r2SCAN+rVV10 gives anatase-phase TiO2 with 1 Sr substituted for Ti and 2 H inserted interstitially in a cell of 16 formula units (stress-free C2 structure, lowest-energy arrangement identified, parent anatase axes, a ≤ b) (remark: this method missed its lab check) a fraction of the a-axis ionic permittivity due to the soft mode of 0.15 and a relative weight of the soft mode in the phonon part of the permittivity (E ∥ b) of 0.15. r2SCAN+rVV10 predicts that Be-substituted rocksalt MgO (4 Be_Mg per 16-f.u. cell) (single SQS, (111) film under +1% biaxial strain, space group P1, pseudocubic axes a ≤ b ≤ c) (remark: this method missed its lab check; for one orientation of the dopants; r2SCAN+rVV10 missed a lab check of how strain shifts anatase's soft mode) has a fraction of the a-axis ionic permittivity due to the soft mode of 0.08 and a proportion of the ionic dielectric response along c arising from the soft phonon of 0.10.